SrSiCS, 2D form / HSE06 hybrid DFT (remark: doubtful: this k-mesh is coarse for a metal) / work function Φ 5.42 eV
CoPdNi$_{2}$Si$_{8}$ (space group Cm, No. 8), (010) plane strained biaxially by +0.8% / r2SCAN meta-GGA / density of states within about 0.4 eV of the Fermi energy 0.198 states/eV per atom / elastic strain energy 1.467 meV per atom / direction-averaged in-plane stress σ$_{ip}$ (positive for tension) 2.207 GPa
MoFeCuMg (space group P4mm, No. 99) / DFT (PBE) / density of states within about 0.2 eV of the Fermi energy 0.688 states/eV per atom / mean Fermi speed 3.220 10⁵ m/s / spin polarization P close to the Fermi level -32.83 % / maximum spin magnetic moment on a single atom 2.470 μ_B
CuBiBr$_{4}$ (space group R$\bar{3}$m, No. 166) / r2SCAN meta-GGA (remark: doubtful) / m$_{e}$* 0.54 m₀
ScSb$_{3}$SeTe$_{5}$, 2D form / DFT (PBEsol) (remark: doubtful) / electron affinity (EA) 4.53 eV
L12 Pd$_{3}$Fe (space group Pm$\bar{3}$m, No. 221) / PW91 / density of states within about 0.2 eV of the Fermi energy 0.838 states/eV per atom / spin polarization P close to the Fermi level -47.33 % / maximum spin magnetic moment on a single atom 3.223 μ_B [lab value: ordered moment 2.7 μB (Cu3Au type, for Fe)]
ordered WSe$_{1.25}$Te$_{0.75}$ (space group Cm, No. 8), shear strain of +3.6% between the [100] and [010] directions / PBE+D3(BJ) (remark: doubtful) / m$_{e}$* 0.43 m₀
PtMn (space group P4/mmm) / optB86b-vdW / magnetization M 0.00 μ_B/atom
Ba$_{3}$PbS$_{4}$ (space group Pm$\bar{3}$m, No. 221) / DFT (PBEsol) / formation energy per atom -1.72 eV atom⁻¹
GaAlP2 (space group P3m1) / DFT (PBE) / theoretical density 3.156 g/cm³ / ⟨d$_{NN}$⟩ 2.382 Å / cell length a 3.884 Å / length of lattice vector c 25.55 Å / average P-site bond length (4 nearest neighbors) 2.384 Å
BiSbTe3, sheet, +0.75% uniaxial strain in its plane, at right angles to a shortest lattice vector / HSE06@PBE / ionization potential (IP) 5.27 eV
Ti$_{2}$N$_{2}$O (space group Cc, No. 9) / DFT (PBE) / atomic volume 10.6 Å^3/atom
Ir$_{2}$CoNiSi$_{4}$ (space group Pm, No. 6), shear strain of +1.8% between the [001] and [010] directions / DFT (PBE) / elastic strain energy 1.499 meV per atom / τ 1.998 GPa
ordered W$_{0.5}$Mo$_{0.5}$Ge$_{0.5}$Si$_{1.5}$ (space group Pm, No. 6), (001) plane strained biaxially by +2% / DFT (PBEsol) / atomic volume 14.2 Å^3/atom
ordered PbSn$_{2}$S$_{1.5}$Se$_{1.5}$ (space group P2/m, No. 10), ε$_{biax}$ = +1.6% in the (001) plane, all other strains zero / DFT (PBEsol) / ⟨d$_{NN}$⟩ 2.970 Å / shortest Sn–neighbor distance in the first coordination shell 2.955 Å / first-shell Sn bond distance (max.) 2.969 Å
ScPd4AuZn2 (space group R-3m) / SevenNet-l3i5 (machine-learned potential) / frequency of the lowest Γ-point optical mode (negative values denote imaginary frequencies) 30.23 cm-1